Calculated properties

r2SCAN+rVV10 predicts that hydroxylated monoclinic HfO2(-111) with 2.3 × 10¹⁴ terminal and 2.3 × 10¹⁴ bridging OH cm⁻², after adsorbing 1.5 × 10¹⁴ HCl cm⁻² (surface unit cell of 1.31 nm²) has a mean net atomic charge (Bader) of added Cl with 1 Hf neighbors of -0.73 e and a mean length of the Cl-Hf bonds formed by added Cl with Hf coordination number 1 of 2.541 Å.